Computed values

Compound, Space group, Method, Result
InSbSe3, Pnma, r²SCAN+rVV10, electron effective mass m_e* along the b direction 0.19 m_0; effective mass of electrons along the crystallographic c axis 0.59 m_0; electron mass parallel to the a-axis 1.2 m_0
CsGaSn2F8, P-1, DFT-r2SCAN, electron effective mass m_e* at 5° from the (001) normal 0.37 m_0; electron mass 12° off the [1−10] direction 1.7 m_0; electron mass 14° off the [110] direction 2.2 m_0
Sr6AsP2N, P21/c, r²SCAN+rVV10, effective electron mass at 12° to the c direction 0.28 m_0; electron effective mass perpendicular to that direction 0.23 m_0
Tl3Ce2YS6, C2/m, r²SCAN+rVV10, electron mass 4° off the [101] direction 4.9 m_0; electron mass 9° off the [10−1] direction 9.1 m_0; electron effective mass m_e* along the b direction 11 m_0
Ba2Cu2NpSe5, C2/m, r²SCAN+rVV10, effective electron mass at 7° to the c direction 2.8 m_0; electron effective mass m_e* along the b direction 5.4 m_0; m_e* at 7° from the (100) plane normal 6.1 m_0
CuCrV4O12, C2, r²SCAN+U, electron effective mass m_e* at 19° from the (001) normal 5.1 m_0; effective electron mass at 19° to the a direction 8.2 m_0; electron effective mass m_e* along the b direction 14 m_0
CaNbVO6, P-31c, DFT-r2SCAN, in-plane electron effective mass m*_ab 4.7 m_0; effective mass of electrons along the crystallographic c axis 32 m_0
Bi3CmO6, R3, DFT-r2SCAN, in-plane electron effective mass m*_ab 0.84 m_0; effective mass of electrons along the crystallographic c axis 1.9 m_0
RbClF2, P63/mmc, DFT-r2SCAN, in-plane electron effective mass m*_ab 2.3 m_0; effective mass of electrons along the crystallographic c axis 1.0 m_0
MgMn3(P2O7)2, P21/c, r²SCAN+U, effective electron mass at 5° to the a direction 0.53 m_0; electron effective mass m_e* along the b direction 0.55 m_0; electron effective mass m_e* at 5° from the (001) normal 0.58 m_0
KBeGaBr4, P21/m, r²SCAN+rVV10, electron effective mass m_e* along the b direction 0.67 m_0; effective electron mass at 4° to the a direction 1.6 m_0; electron effective mass m_e* at 4° from the (001) normal 9.7 m_0
U2(PO4)3, Cc, r²SCAN+U, conduction-band effective mass along the bc-plane normal 3.9 m_0; effective mass of electrons along the crystallographic c axis 4.2 m_0; electron effective mass m_e* along the b direction 4.3 m_0